Calculated properties

According to r2SCAN, Ni at the Σ3 (112)[1-10] symmetric tilt grain boundary in fcc Al (substituting for Al 0.5 Å from the boundary plane, one solute atom per 0.78 nm²) (remark: this method missed its lab check; may depend on the cell's size) has an energy change on moving the solute from a substitutional site in bulk Al to the segregation site of -0.05 eV.